Relaxed structures from a DFT study of these cases:
- a Ga dangling bond (backed by three N) with added NH2 near the interface of HfO2 on GaN(0001)
- a Ga dangling bond (backed by three N) near the interface of HfO2 on GaN(0001)

They can include metastable forms and reference structures, such as a clean host or a free molecule. Learned potentials proposed many of the starting structures, and made any amorphous part.

A periodic cell (Ga75H5Hf36N76O73), relaxed in r2SCAN:
265
Lattice="11.4785 0 0 -0.4415 11.47 0 0.3635 -0.1144 23.3649" pbc="T T T"
N 6.721 0.412 0.084
N 8.941 2.594 0.066
N 5.78 3.357 0.078
N 2.567 3.97 0.108
N 10.978 4.724 0.142
N 4.898 6.367 0.101
N 1.841 7.023 0.134
N 10.255 7.869 0.086
N 0.999 10.248 0.106
N 0.569 1.581 0.166
N 7.005 8.628 0.201
N 4.171 9.337 0.209
N 8.015 5.628 0.261
N 9.331 10.919 0.324
N 3.668 0.968 0.356
Ga 4.373 4.554 0.713
Ga 0.559 8.425 0.695
Ga 8.822 9.069 0.718
Ga 8.485 0.837 0.781
Ga 10.728 2.906 0.798
Ga 7.546 3.778 0.776
Ga 1.264 5.259 0.792
Ga 9.839 6.108 0.822
Ga 5.846 10.071 0.84
Ga 2.8 10.584 0.759
Ga 5.393 1.61 0.873
Ga 2.246 2.195 0.883
Ga 6.633 6.851 0.935
Ga 3.562 7.594 0.881
Ga -0.334 11.377 0.981
N 8.474 0.749 2.749
N 7.58 3.802 2.749
N 4.449 4.56 2.713
N 0.518 8.381 2.702
N 8.889 9.123 2.72
N 5.383 1.525 2.804
N 2.272 2.243 2.822
N 10.682 2.99 2.775
N 1.362 5.306 2.756
N 9.782 6.091 2.776
N 6.67 6.843 2.841
N 3.585 7.607 2.811
N 5.832 9.962 2.796
N 2.735 10.653 2.755
N -0.37 11.403 2.878
Ga 6.719 0.258 3.429
Ga 3.612 0.964 3.404
Ga 8.909 2.521 3.405
Ga 5.801 3.321 3.39
Ga 2.7 4.045 3.396
Ga 11.089 4.787 3.403
Ga 8.025 5.575 3.424
Ga 4.893 6.319 3.423
Ga 1.802 7.093 3.394
Ga 10.231 7.883 3.381
Ga 7.138 8.652 3.409
Ga 4.064 9.404 3.401
Ga 0.987 10.126 3.422
Ga 9.315 10.898 3.409
Ga 0.508 1.736 3.457
N 5.811 3.292 5.346
N 6.713 0.22 5.373
N 3.609 0.972 5.356
N 0.505 1.742 5.4
N 8.908 2.506 5.371
N 2.713 4.046 5.358
N 11.1 4.798 5.369
N 8.018 5.574 5.376
N 4.918 6.336 5.371
N 1.821 7.095 5.36
N 10.224 7.868 5.354
N 7.141 8.631 5.368
N 4.056 9.387 5.362
N 0.961 10.141 5.38
N 9.333 10.906 5.367
Ga 8.473 0.717 6.018
Ga 5.38 1.492 5.968
Ga 2.283 2.25 5.982
Ga 10.668 3.023 6.03
Ga 7.582 3.784 5.991
Ga 4.482 4.554 5.988
Ga 1.385 5.313 6.003
Ga 9.788 6.084 6.004
Ga 6.686 6.854 6.005
Ga 3.589 7.61 5.998
Ga 0.503 8.363 6.016
Ga 8.901 9.13 6.027
Ga 5.819 9.901 6.004
Ga 2.731 10.657 5.996
Ga 11.1 11.417 6
N 5.393 1.47 7.909
N 2.288 2.248 7.93
N 7.591 3.771 7.942
N 4.496 4.552 7.932
N 2.726 10.655 7.944
N 8.481 0.695 7.975
N 10.68 3.023 8.004
N 1.39 5.312 7.973
N 9.784 6.073 7.967
N 6.683 6.857 7.967
N 3.588 7.606 7.962
N 0.497 8.36 7.977
N 8.906 9.129 7.991
N 5.816 9.889 7.957
N 11.099 11.43 7.958
Ga 3.629 0.979 8.54
Ga 5.811 3.251 8.531
Ga 2.736 4.028 8.549
Ga 6.701 0.196 8.591
Ga 0.54 1.728 8.598
Ga 8.902 2.48 8.583
Ga 11.106 4.822 8.636
Ga 8.005 5.569 8.572
Ga 4.914 6.334 8.595
Ga 1.83 7.098 8.609
Ga 10.209 7.844 8.644
Ga 7.139 8.639 8.645
Ga 4.054 9.39 8.597
Ga 0.95 10.161 8.566
Ga 9.363 10.898 8.659
N 6.712 0.182 10.537
N 3.654 0.985 10.465
N 5.813 3.228 10.456
N 2.773 4.015 10.487
N 7.972 5.557 10.513
N 0.944 10.176 10.501
N 0.572 1.738 10.574
N 8.903 2.454 10.554
N 11.12 4.827 10.644
N 4.888 6.335 10.564
N 1.813 7.095 10.595
N 10.208 7.819 10.603
N 7.137 8.652 10.609
N 4.043 9.398 10.554
N 9.387 10.888 10.645
Ga 7.55 3.754 11.042
Ga 2.379 2.244 11.128
Ga 10.681 3.006 11.075
Ga 4.536 4.506 11.128
Ga 1.48 5.257 11.148
Ga 6.674 6.864 11.149
Ga 0.48 8.424 11.117
Ga 2.716 10.696 11.091
Ga 8.451 0.644 11.188
Ga 5.406 1.47 11.17
Ga 3.58 7.638 11.191
Ga 11.594 -0.042 11.269
Ga 9.697 6.057 11.297
Ga 8.913 9.093 11.346
Ga 5.784 9.921 11.275
O 10.596 2.803 12.928
O 7.463 3.601 12.9
O 2.495 11.033 12.869
O 5.379 1.251 12.977
O 2.509 2.371 13.019
O 4.83 4.235 12.953
O 2.092 5.272 12.953
O 9.157 5.924 13.042
O 6.435 6.907 12.997
O 0.658 8.653 12.982
O 0.313 0.079 13.145
O 8.314 0.611 13.108
O 3.406 7.87 13.077
O 5.663 9.916 13.129
N 9.028 8.87 13.224
H 8.093 8.787 13.61
H 9.482 9.642 13.704
Hf 8.81 2.487 13.903
Hf 1.553 7.067 13.874
Hf 0.703 1.95 13.983
Hf 6.527 5.091 14.083
Hf 3.908 0.838 14.17
Hf 5.131 8.022 14.205
Hf 1.226 10.208 14.348
Hf 3.4 4.38 14.362
O 4.744 6.034 14.622
O 11.424 6.035 14.631
Hf 6.849 11.123 14.638
Hf 9.419 6.282 14.946
O 8.837 4.136 15.05
O 6.754 9.037 15.03
O 1.873 0.83 15.167
O 1.476 3.439 15.186
O 3.077 10.466 15.174
O 10.445 1.892 15.373
O 2.421 5.95 15.413
O 7.722 1.714 15.51
O 3.978 2.552 15.455
O 1.435 8.308 15.47
O 5.543 0.405 15.569
O 7.436 6.375 15.579
O 6.02 4.117 15.771
O 11.305 10.201 15.796
O 8.528 10.754 15.867
O 4.272 8.388 16.127
Hf 0.679 4.981 16.285
O 9.684 7.99 16.267
Hf 10.687 0.22 16.678
Hf 6 2.244 16.707
Hf 7.815 8.868 16.688
O 9.982 5.313 16.77
Hf 9.346 3.193 16.885
Hf 4.178 10.395 16.872
Hf 2.519 2.235 17.035
Hf 2.956 7.141 17.018
Hf -0.017 8.624 17.178
O 6.225 10.198 17.163
O 2.417 4.37 17.335
O 4.633 5.875 17.309
Hf 6.66 5.492 17.408
O 0.821 1.269 17.54
O 0.727 6.621 17.481
O 7.522 3.476 17.586
O 11.345 3.696 17.636
O 3.534 0.53 17.72
O 6.869 7.532 17.929
O 2.067 8.935 17.863
O 9.781 1.486 18.033
O 4.409 2.842 18.105
O 10.636 10.249 18.195
O 6.12 0.953 18.366
O 8.206 9.6 18.673
Hf 3.807 4.737 18.795
Hf 10.392 5.639 18.814
O 8.424 5.829 18.761
O 4.425 9.879 18.875
O 3.046 6.729 19.078
O 10.466 7.672 19.104
Hf 11.505 2.306 19.193
O 5.854 4.871 19.245
Hf 6.387 10.597 19.18
O 2.094 2.803 19.326
Hf 4.331 1.143 19.633
O 10.045 3.759 19.641
Hf 7.921 7.598 19.72
Hf 2.852 8.952 19.722
Hf 9.651 10.511 19.957
O 11.414 0.595 20.304
O 8.367 0.201 20.441
O 6.454 8.942 20.449
O 2.358 10.746 20.369
O 5.538 2.524 20.698
O 5.718 0.079 20.763
O 1.316 5.164 20.776
O 3.877 4.718 20.948
O 1.36 7.936 20.857
O 10.024 5.938 21.043
O 9.049 8.764 20.992
O 4.011 7.937 21.113
Hf 6.134 4.43 21.154
O 6.897 6.472 21.165
O 11.166 9.89 21.244
O 2.944 1.519 21.315
O 11.644 2.877 21.291
O 7.918 3.451 21.27
Hf 10.847 7.845 21.285
Hf 2.111 3.371 21.43
Hf 2.633 6.458 21.421
Hf 7.094 1.37 21.513
Hf 1.439 -0.03 21.618
Hf 9.97 3.965 21.666
Hf 5.783 8.034 22.057
H 8.268 5.758 22.636
H 3.994 0.958 22.703
H 9.799 10.803 22.677

A periodic cell (Ga75H5Hf36N76O73, charge +2), relaxed in r2SCAN:
265
Lattice="11.4785 0 0 -0.4415 11.47 0 0.3635 -0.1144 23.3649" pbc="T T T"
N 6.724 0.415 0.084
N 8.961 2.592 0.104
N 5.783 3.376 0.086
N 2.574 3.966 0.111
N 4.889 6.373 0.129
N 1.833 7.014 0.107
N 10.252 7.86 0.108
N 1.006 10.249 0.113
N 0.565 1.576 0.215
N 10.985 4.712 0.166
N 6.989 8.624 0.203
N 4.162 9.339 0.226
N 8.011 5.631 0.281
N 9.324 10.912 0.319
N 3.674 0.969 0.369
Ga 4.371 4.566 0.712
Ga 0.556 8.416 0.689
Ga 8.812 9.062 0.708
Ga 8.487 0.841 0.784
Ga 10.731 2.912 0.844
Ga 7.552 3.785 0.781
Ga 1.268 5.261 0.78
Ga 9.836 6.1 0.828
Ga 5.849 10.083 0.818
Ga 2.794 10.597 0.779
Ga 5.397 1.629 0.863
Ga 2.255 2.204 0.885
Ga 6.627 6.851 0.942
Ga 3.537 7.589 0.863
Ga -0.352 11.355 0.976
N 4.441 4.575 2.715
N 0.513 8.394 2.699
N 8.88 9.137 2.716
N 8.47 0.763 2.751
N 5.381 1.545 2.798
N 2.268 2.259 2.823
N 10.679 3.006 2.804
N 7.577 3.818 2.756
N 1.358 5.322 2.752
N 9.778 6.103 2.784
N 6.664 6.857 2.847
N 3.572 7.623 2.798
N 5.824 9.979 2.779
N 2.73 10.67 2.764
N -0.379 11.414 2.873
Ga 6.712 0.273 3.421
Ga 3.616 0.981 3.403
Ga 8.9 2.538 3.414
Ga 5.799 3.34 3.392
Ga 2.697 4.062 3.398
Ga 11.089 4.809 3.417
Ga 8.022 5.59 3.43
Ga 4.888 6.334 3.418
Ga 1.797 7.105 3.397
Ga 10.224 7.896 3.379
Ga 7.132 8.663 3.403
Ga 4.062 9.412 3.395
Ga 0.985 10.134 3.421
Ga 9.306 10.91 3.411
Ga 0.51 1.744 3.462
N 3.599 1.002 5.349
N 5.802 3.325 5.343
N 4.043 9.413 5.349
N 6.699 0.25 5.362
N 0.496 1.771 5.396
N 8.897 2.541 5.373
N 2.7 4.077 5.356
N 11.088 4.832 5.377
N 8.01 5.608 5.379
N 4.904 6.367 5.362
N 1.808 7.124 5.359
N 10.211 7.898 5.35
N 7.127 8.659 5.359
N 0.949 10.169 5.371
N 9.322 10.937 5.364
Ga 11.532 -0.021 5.998
Ga 8.458 0.754 6.01
Ga 5.37 1.529 5.964
Ga 2.272 2.284 5.981
Ga 10.657 3.057 6.034
Ga 7.571 3.823 5.996
Ga 4.469 4.587 5.988
Ga 1.37 5.345 6.014
Ga 9.775 6.121 6.019
Ga 6.671 6.882 6.005
Ga 3.574 7.639 5.998
Ga 0.485 8.392 6.019
Ga 8.886 9.162 6.022
Ga 5.802 9.934 5.994
Ga 2.718 10.688 5.989
N 11.538 0.002 7.944
N 5.381 1.514 7.898
N 2.277 2.287 7.918
N 7.583 3.824 7.94
N 4.484 4.589 7.926
N 5.795 9.925 7.937
N 2.712 10.692 7.93
N 8.465 0.749 7.956
N 10.673 3.069 7.999
N 1.374 5.35 7.974
N 9.771 6.127 7.982
N 6.668 6.888 7.962
N 3.571 7.639 7.954
N 0.478 8.4 7.974
N 8.886 9.176 7.978
Ga 3.616 1.016 8.531
Ga 5.808 3.294 8.531
Ga 2.726 4.064 8.548
Ga 6.689 0.231 8.569
Ga 0.533 1.77 8.599
Ga 8.894 2.534 8.577
Ga 7.999 5.615 8.597
Ga 4.9 6.369 8.6
Ga 1.812 7.135 8.614
Ga 7.117 8.671 8.624
Ga 4.037 9.42 8.589
Ga 0.94 10.196 8.568
Ga 9.354 10.955 8.625
Ga 11.089 4.867 8.65
Ga 10.191 7.904 8.658
N 3.637 1.028 10.446
N 5.818 3.279 10.45
N 6.698 0.215 10.504
N 8.898 2.528 10.534
N 2.761 4.057 10.476
N 7.974 5.617 10.544
N 4.018 9.429 10.537
N 0.935 10.214 10.497
N 0.568 1.787 10.564
N 4.869 6.375 10.562
N 1.783 7.136 10.587
N 10.167 7.93 10.626
N 7.102 8.689 10.574
N 9.379 10.982 10.583
N 11.092 4.89 10.659
Ga 8.436 0.728 11.129
Ga 5.393 1.515 11.133
Ga 2.372 2.291 11.137
Ga 10.678 3.054 11.085
Ga 7.547 3.81 11.066
Ga 4.521 4.545 11.126
Ga 1.461 5.295 11.14
Ga 0.464 8.472 11.144
Ga 2.705 10.742 11.082
Ga 6.651 6.908 11.165
Ga 3.548 7.672 11.196
Ga 5.756 9.954 11.239
Ga 11.588 0.006 11.251
Ga 9.689 6.16 11.324
Ga 8.841 9.232 11.274
O 5.384 1.285 12.919
O 10.638 2.801 12.927
O 7.543 3.712 12.93
O 4.812 4.221 12.939
O 2.062 5.265 12.939
O 2.526 11.036 12.861
O 8.296 0.719 13.019
O 2.509 2.422 13.016
O 6.397 6.906 13.003
O 0.613 8.626 13.014
O 0.333 0.047 13.123
O 9.251 6.361 13.094
O 3.353 7.865 13.074
O 5.656 9.876 13.093
N 8.626 9.545 13.168
H 9.527 9.859 13.53
H 8.488 8.613 13.551
Hf 8.853 2.491 13.916
Hf 1.51 7.022 13.907
Hf 0.719 1.892 13.991
Hf 6.442 5.095 14.102
Hf 4.012 0.788 14.178
Hf 5.072 7.997 14.213
Hf 3.331 4.304 14.318
Hf 1.297 10.182 14.355
Hf 7.043 10.877 14.395
O 4.691 6.014 14.623
O 11.439 5.947 14.687
O 9.047 4.125 15.041
Hf 9.441 6.182 15.041
O 6.722 8.921 15.049
O 1.959 0.772 15.133
O 3.186 10.389 15.127
O 1.507 3.368 15.215
O 10.516 1.783 15.341
O 4.025 2.501 15.429
O 2.411 5.881 15.429
O 5.707 0.341 15.502
O 1.469 8.265 15.488
O 7.894 1.807 15.604
O 7.442 6.289 15.582
O 6.068 4.063 15.778
O -0.129 10.157 15.782
O 8.546 10.665 15.855
O 9.699 7.932 16.232
O 4.276 8.335 16.17
Hf 0.691 4.909 16.334
Hf 10.7 0.147 16.672
Hf 6.079 2.169 16.674
Hf 7.818 8.809 16.694
Hf 4.285 10.376 16.835
Hf 9.338 3.094 16.894
O 9.97 5.254 16.89
Hf 2.555 2.169 16.999
Hf 2.973 7.077 17.031
Hf 0.01 8.575 17.169
O 6.269 10.089 17.223
O 4.659 5.814 17.315
O 2.427 4.313 17.371
Hf 6.696 5.42 17.43
O 0.865 1.178 17.526
O 0.717 6.56 17.521
O 7.545 3.433 17.634
O 11.371 3.57 17.607
O 3.584 0.475 17.651
O 6.926 7.445 17.936
O 2.03 8.846 17.891
O 9.816 1.404 18.044
O 4.449 2.784 18.083
O 10.66 10.175 18.193
O 6.132 0.88 18.347
O 8.236 9.527 18.69
Hf 3.85 4.665 18.783
Hf 10.41 5.58 18.867
O 8.431 5.735 18.866
O 4.414 9.869 18.863
O 3.086 6.683 19.107
Hf 11.558 2.226 19.172
O 10.39 7.613 19.15
Hf 6.407 10.53 19.197
O 2.171 2.676 19.328
O 5.879 4.816 19.255
Hf 4.345 1.094 19.583
O 10.117 3.68 19.669
Hf 7.965 7.541 19.722
Hf 2.855 8.94 19.708
Hf 9.665 10.444 19.953
O 11.408 0.545 20.307
O 2.326 10.739 20.31
O 8.379 0.139 20.438
O 6.455 8.871 20.428
O 5.553 2.474 20.685
O 1.324 5.089 20.716
O 5.722 0.028 20.758
O 1.341 7.889 20.82
O 3.897 4.677 20.948
O 9.044 8.731 21.041
Hf 6.178 4.369 21.144
O 10.058 5.869 21.113
O 6.9 6.425 21.196
O 3.991 7.944 21.152
O 0.237 2.801 21.332
O 7.952 3.381 21.282
Hf 2.627 6.417 21.34
Hf 10.842 7.806 21.295
O 11.181 9.846 21.256
O 2.968 1.458 21.366
Hf 2.177 3.323 21.398
Hf 7.103 1.31 21.479
Hf 1.443 -0.057 21.591
Hf 10.016 3.897 21.673
Hf 5.791 7.98 22.032
H 8.285 5.74 22.65
H 3.986 0.947 22.711
H 9.789 10.799 22.671

A periodic cell (Ga75H5Hf36N76O73, charge +1, net moment 1 μB), relaxed in r2SCAN:
265
Lattice="11.4785 0 0 -0.4415 11.47 0 0.3635 -0.1144 23.3649" pbc="T T T"
N 6.725 0.445 0.075
N 8.928 2.631 0.073
N 5.76 3.43 0.07
N 4.873 6.422 0.144
N 10.27 7.89 0.085
N 1.004 10.286 0.101
N 0.596 1.657 0.151
N 2.566 4.027 0.158
N 10.962 4.751 0.167
N 1.846 7.065 0.191
N 7.013 8.654 0.199
N 4.164 9.371 0.193
N 3.661 1.021 0.323
N 8.007 5.662 0.27
N 9.341 10.963 0.302
Ga 4.363 4.611 0.747
Ga 0.556 8.467 0.714
Ga 8.836 9.102 0.696
Ga 8.487 0.874 0.787
Ga 5.39 1.665 0.842
Ga 10.716 2.946 0.812
Ga 7.533 3.82 0.783
Ga 1.242 5.3 0.832
Ga 9.829 6.138 0.833
Ga 5.846 10.101 0.829
Ga 2.804 10.632 0.75
Ga 2.257 2.245 0.916
Ga 3.555 7.651 0.929
Ga 6.638 6.884 0.956
Ga -0.323 11.441 0.952
N 8.468 0.791 2.748
N 4.442 4.609 2.737
N 0.51 8.428 2.714
N 8.886 9.167 2.708
N 2.733 10.702 2.745
N 5.377 1.572 2.78
N 2.271 2.288 2.842
N 10.673 3.032 2.786
N 7.57 3.846 2.754
N 1.348 5.352 2.788
N 9.771 6.135 2.787
N 3.576 7.657 2.844
N 5.825 10.003 2.785
N 6.663 6.887 2.856
N -0.373 11.454 2.856
Ga 6.708 0.302 3.415
Ga 3.613 1.009 3.405
Ga 8.898 2.565 3.407
Ga 5.792 3.363 3.394
Ga 2.692 4.094 3.413
Ga 11.074 4.832 3.42
Ga 8.017 5.618 3.435
Ga 4.888 6.368 3.442
Ga 1.789 7.141 3.413
Ga 10.22 7.928 3.385
Ga 7.136 8.699 3.405
Ga 4.058 9.456 3.409
Ga 0.98 10.177 3.414
Ga 9.315 10.941 3.397
Ga 0.5 1.78 3.459
N 5.801 3.336 5.35
N 6.698 0.265 5.362
N 3.601 1.016 5.357
N 0.494 1.79 5.4
N 8.896 2.558 5.373
N 2.7 4.094 5.372
N 11.083 4.848 5.386
N 8.008 5.622 5.387
N 4.908 6.384 5.386
N 1.806 7.141 5.377
N 10.21 7.915 5.36
N 7.13 8.677 5.366
N 4.045 9.434 5.366
N 0.95 10.188 5.374
N 9.325 10.953 5.359
Ga 11.534 -0.005 5.99
Ga 8.46 0.766 5.999
Ga 5.371 1.539 5.965
Ga 2.273 2.296 5.978
Ga 10.657 3.07 6.031
Ga 7.569 3.834 5.995
Ga 4.472 4.6 5.991
Ga 1.369 5.359 6.015
Ga 9.773 6.136 6.019
Ga 6.676 6.9 6.01
Ga 3.576 7.656 6.003
Ga 0.486 8.411 6.019
Ga 8.887 9.179 6.022
Ga 5.807 9.946 5.996
Ga 2.718 10.701 5.991
N 11.534 0.01 7.948
N 5.38 1.519 7.908
N 2.274 2.293 7.926
N 4.483 4.598 7.934
N 2.71 10.695 7.94
N 8.461 0.754 7.956
N 10.67 3.076 8.008
N 7.577 3.83 7.951
N 1.37 5.355 7.988
N 9.765 6.134 7.992
N 6.668 6.897 7.975
N 3.569 7.646 7.969
N 0.472 8.405 7.985
N 8.88 9.182 7.992
N 5.796 9.929 7.952
Ga 3.611 1.02 8.521
Ga 5.798 3.303 8.528
Ga 2.726 4.072 8.542
Ga 6.688 0.236 8.566
Ga 0.529 1.777 8.592
Ga 8.889 2.537 8.567
Ga 11.082 4.876 8.646
Ga 7.991 5.623 8.597
Ga 4.898 6.378 8.598
Ga 1.808 7.143 8.611
Ga 7.113 8.676 8.637
Ga 4.034 9.428 8.59
Ga 0.934 10.203 8.558
Ga 9.348 10.963 8.618
Ga 10.184 7.911 8.66
N 3.634 1.018 10.444
N 6.698 0.209 10.515
N 8.894 2.521 10.535
N 5.801 3.283 10.46
N 2.767 4.056 10.481
N 0.929 10.208 10.496
N 0.564 1.787 10.579
N 7.961 5.612 10.557
N 4.869 6.375 10.57
N 1.781 7.132 10.602
N 10.159 7.924 10.646
N 7.095 8.678 10.61
N 4.016 9.425 10.553
N 9.37 10.981 10.589
N 11.081 4.893 10.671
Ga 7.54 3.799 11.044
Ga 8.432 0.726 11.135
Ga 5.39 1.508 11.111
Ga 2.378 2.287 11.115
Ga 10.669 3.056 11.075
Ga 4.523 4.556 11.14
Ga 1.457 5.285 11.128
Ga 0.46 8.467 11.136
Ga 2.698 10.734 11.069
Ga 11.582 -0.006 11.233
Ga 6.64 6.894 11.19
Ga 3.551 7.664 11.193
Ga 5.752 9.952 11.25
Ga 9.671 6.156 11.329
Ga 8.838 9.232 11.283
O 5.384 1.304 12.905
O 10.629 2.817 12.933
O 7.526 3.659 12.905
O 2.07 5.227 12.93
O 2.526 11.006 12.862
O 8.298 0.722 13.045
O 2.538 2.389 13.005
O 4.837 4.33 12.991
O 0.628 8.614 13.015
O 0.325 0.011 13.121
O 9.161 6.344 13.104
O 6.329 6.844 13.053
O 3.388 7.798 13.094
O 5.645 9.866 13.122
N 8.667 9.58 13.184
H 9.569 9.948 13.491
H 8.596 8.657 13.602
Hf 0.717 1.86 13.934
Hf 8.86 2.485 13.921
Hf 1.518 6.989 13.871
Hf 4.037 0.749 14.147
Hf 6.582 5.033 14.162
Hf 5.114 8.072 14.203
Hf 3.312 4.245 14.333
Hf 1.306 10.145 14.36
Hf 7.115 10.887 14.474
O 11.417 5.921 14.634
O 4.742 5.957 14.745
O 8.828 4.167 15.025
Hf 9.44 6.203 15.05
O 6.779 8.921 15.046
O 1.958 0.768 15.139
O 1.476 3.346 15.122
O 3.195 10.366 15.132
O 10.513 1.808 15.332
O 4.047 2.458 15.394
O 2.407 5.851 15.38
O 5.721 0.319 15.504
O 1.487 8.23 15.473
O 7.894 1.774 15.624
O 7.436 6.347 15.661
O 6.075 4.035 15.806
O -0.098 10.15 15.799
O 8.588 10.65 15.894
O 4.31 8.318 16.145
Hf 0.683 4.854 16.277
O 9.708 7.918 16.252
Hf 10.732 0.152 16.687
Hf 6.08 2.133 16.703
Hf 7.793 8.711 16.744
O 9.981 5.216 16.815
Hf 4.313 10.35 16.838
Hf 2.574 2.075 16.915
Hf 9.308 3.079 16.909
Hf 2.948 7.067 16.982
O 2.459 4.181 17.209
O 4.604 5.776 17.2
Hf 0.029 8.557 17.201
O 6.308 10.072 17.213
O 0.744 6.504 17.448
Hf 6.652 5.409 17.476
O 0.897 1.202 17.587
O 11.343 3.556 17.569
O 3.582 0.399 17.659
O 7.521 3.416 17.671
O 2.045 8.822 17.889
O 9.81 1.415 18.029
O 6.819 7.446 18.02
O 4.353 2.682 18.128
O 10.678 10.191 18.184
O 6.162 0.848 18.337
O 8.269 9.47 18.697
Hf 3.684 4.561 18.817
Hf 10.401 5.613 18.796
O 8.429 5.799 18.752
O 4.456 9.856 18.865
O 3.06 6.584 19.007
O 10.601 7.633 19.09
Hf 11.544 2.308 19.207
O 5.743 4.801 19.234
Hf 6.46 10.494 19.204
O 1.969 3.163 19.438
Hf 4.382 0.967 19.625
O 10.066 3.754 19.616
Hf 2.896 8.874 19.711
Hf 7.931 7.505 19.814
Hf 9.715 10.434 19.948
O 11.471 0.552 20.28
O 8.426 0.128 20.425
O 2.466 10.694 20.378
O 6.5 8.883 20.488
O 5.553 2.414 20.7
O 5.792 -0.017 20.766
O 1.456 7.905 20.876
O 3.829 4.647 20.977
O 9.936 5.95 21.009
O 9.122 8.694 21
O 1.226 5.234 21.072
O 4.064 7.858 21.058
O 2.886 1.53 21.163
O 7.908 3.402 21.24
Hf 6.086 4.334 21.156
O 6.855 6.389 21.197
O 11.247 9.823 21.195
O 11.551 2.836 21.312
Hf 10.928 7.774 21.286
Hf 7.154 1.308 21.483
Hf 2.008 3.367 21.538
Hf 2.69 6.416 21.538
Hf 1.492 -0.076 21.575
Hf 9.935 3.968 21.66
Hf 5.772 8.011 22.1
H 8.244 5.782 22.645
H 3.981 1.02 22.672
H 9.784 10.875 22.653
